First-principles data

Compound; Space group; Case; Method; Result
strontium nickel aluminum oxide Sr2NiAl6O12; R-3; -; PBE+U; magnetic moment 0.10 μB per atom
Ga3PAs2; Cc; +2.25% biaxial strain in the (010) plane; GW (G₀W₀@PBE); calculated smallest direct gap 1.227 eV
GeS; -; sheet, on the lattice of GeSe; PBE+SOC; electron affinity 3.47 eV
MgCuAl4O8; F-43m; -; PW91; largest spin moment on one atom 0.603 μB